Simulation summary

formula  space group  case  functional  remark  result
VCo$_{8}$  I4/mmm  -  r²SCAN  doubtful  bulk modulus 195 GPa
ZnTe  F$\bar{4}$3m  Pt on the Zn site, on 1 of 16 sublattice sites  r²SCAN  -  cell parameter a 6.106 angstrom; average of the 4 shortest interatomic distances from the doping site 2.620 angstrom; ΔV/V (per-atom volumes) -0.392 %
TiMo$_{2}$Si$_{2}$C$_{5}$  P3m1  Ga on the Si site (site 1 of 2), on 1 of 8 sublattice sites  HSE  -  energy of substitution 1.31 eV
Y2Sc2AlN5  C2/m  (110) surface, 12.1 Å film  HSE  -  electron affinity χ 1.92 eV
CoPdNi2  R3m  -  WC  -  density of states within about 0.2 eV of the Fermi energy 1.239 states/eV per atom; average electron speed at the Fermi level 2.819 10⁵ m/s; spin polarisation near the Fermi level -71.23 %; largest single-site spin moment (m$_{max}$) 1.772 Bohr magnetons
ScRhCoSi2  I-4m2  (100) surface, 5.8 Å film  optPBE-vdW  -  calculated bandgap energy 0.00 eV
Sr$_{4}$CaO$_{5}$  I4/m  Y on the Ca site, on 1 of 4 sublattice sites  r²SCAN  -  cell parameter a 8.028 angstrom; cell length c 5.106 angstrom; average of the 6 shortest interatomic distances from the doping site 2.360 angstrom; ΔV/V (per-atom volumes) -0.299 %
Ti$_{2}$Sn$_{3}$S$_{6}$Se$_{4}$  P3m1  -  PBEsol0  -  calculated largest energy gap near the Fermi level 1.410 eV; calculated energy gap between occupied and unoccupied states 1.410 eV
K$_{2}$Li$_{4}$AsSb  Pmm2  Ge on the Sb site, on 1 of 4 sublattice sites  r²SCAN  -  total spin magnetic moment of the cell 1 Bohr magnetons; largest single-site spin moment (m$_{max}$) 0.299 Bohr magnetons
PbO  P212121  (010) surface, 8.2 Å film  LDA  -  electron affinity χ 2.58 eV
MoP  P3m1  Gd on the Mo site, on 1 of 18 sublattice sites  HSE  -  density of states within about 0.4 eV of the Fermi energy 0.323 states/eV per atom; spin polarisation near the Fermi level 1.18 %; total spin magnetic moment of the cell 6.969 Bohr magnetons; largest single-site spin moment (m$_{max}$) 7.030 Bohr magnetons
SrAuSi  P63/mmc  neutral Si vacancy, 24-atom cell, from the pure elements  r²SCAN+SOC  doubtful: it includes the strain energy of another functional's geometry  energy of formation 1.15 eV
SnNi$_{2}$SeS$_{2}$  C2/m  -  GGA-PBEsol  -  Se–neighbour distance averaged over the 3 closest atoms 2.383 angstrom; S–neighbour distance averaged over the 3 closest atoms 2.237 angstrom
TeI$_{4}$  P$\bar{1}$  neutral I vacancy (site 4 of 4), 30 atoms/cell  optB88-vdW  -  total spin magnetic moment of the cell 1 Bohr magnetons; largest single-site spin moment (m$_{max}$) 0.400 Bohr magnetons
Sb4SiSe4S4  Imm2  -  MS2  -  average volume per atom 27.3 Å^3/atom
Li$_{2}$CaHfF$_{8}$  I$\bar{4}$  neutral H interstitial defect, 24 atoms/cell  HSE  -  maximum host-atom displacement Δr$_{max}$ 0.103 angstrom
Ca$_{2}$MnI$_{6}$  P$\bar{3}$1m  -  r²SCAN+rVV10  -  formation enthalpy -1.77 eV atom⁻¹
Al$_{2}$B$_{4}$SbPAs$_{4}$  Cm  -  r²SCAN  -  hole effective mass (harmonic mean over directions) 0.243 m0; shear modulus (VRH average) 80.21 GPa; Hill-averaged Young's modulus 191.9 GPa; max. Γ phonon freq. (computed cell) 646.7 cm-1; alloy formation enthalpy from the Imm2 parent compounds AlB$_{2}$PAs$_{2}$ and AlB$_{2}$SbAs$_{2}$ 17.37 meV per atom; Hill-averaged Poisson ratio 0.196
Cu3AsSe4  Pmn21  (010) surface, 13.4 Å film  r²SCAN  -  density of states within about 0.2 eV of the Fermi energy 0.487 states/eV per atom
BiSbSSe$_{2}$  Pm  -  BEEF-vdW  -  electron band mass 0.19 m0
CrB-type VB  Cmcm  (100) surface, 6.0 Å film  SCAN+rVV10  doubtful: it includes the strain energy of another functional's geometry  γ$_{surf}$ 4.85 J/m^2
Sc$_{5}$Cu$_{4}$Al  P4/mmm  -  PET-MAD-S 1.6 (machine-learned potential)  without LO-TO splitting  top zone-centre optical mode 296 cm-1
ScPS$_{4}$  P$\bar{1}$  -  vdW-DF2  -  average volume per atom 23.9 Å^3/atom
Y$_{2}$RuNi  P4/mmm  Ta on the Y site, on 1 of 16 sublattice sites  r²SCAN  -  energy of substitution 0.23 eV
K$_{2}$VBr$_{6}$(111)  Fm$\bar{3}$m  d$_{slab}$ = 5.9 Å  r²SCAN  doubtful: the run may have ended in a false, metastable or unconverged electronic or spin state  calculated bandgap energy 0.00 eV
W$_{3}$GeSi$_{5}$  Fmm2  In on the Si site (next to 1 Ge, 4 Si and 5 W), on 1 of 15 sublattice sites  HSE12s  -  density of states within about 0.4 eV of the Fermi energy 0.169 states/eV per atom
HgZn$_{3}$SSe$_{3}$  P1  Cl on the Se site (next to 4 Zn), on 1 of 12 sublattice sites  HSE  -  calculated largest energy gap near the Fermi level 1.360 eV; calculated energy gap between occupied and unoccupied states 0.000 eV
GaAl$_{4}$As$_{2}$Sb$_{3}$  I$\bar{4}$m2  -  GGA-PBEsol  -  bulk modulus 59 GPa
Ga$_{2}$PAs  P$\bar{4}$m2  neutral As vacancy, 32 atoms per supercell, pure elements as reference  GGA-PBEsol  doubtful  energy of formation 3.14 eV
ZrRuIrAl  F$\bar{4}$3m  -  GGA-PBEsol  -  shear modulus (VRH average) 110.8 GPa; Hill-averaged Young's modulus 285.3 GPa; elastic stiffness coefficient c$_{11}$ 375.9 GPa; elastic stiffness coefficient c$_{12}$ 148.0 GPa; elastic stiffness coefficient c$_{44}$ 108.7 GPa; Hill-averaged Poisson ratio 0.288
RbSnCl2I  P21/m  -  r²SCAN  -  cell parameter a 6.339 angstrom; cell parameter along the b axis 7.160 angstrom; cell length c 8.364 angstrom; density ρ 3.610 g/cc; mean nearest-neighbour distance 2.763 angstrom; β (conventional cell) 103.1 deg
Hf$_{3}$Mn$_{2}$Ag(110)  P4/mmm  d$_{slab}$ = 8.8 Å  r²SCAN  -  density of states within about 0.2 eV of the Fermi energy 0.792 states/eV per atom; spin polarisation near the Fermi level -45.02 %; largest single-site spin moment (m$_{max}$) 2.950 Bohr magnetons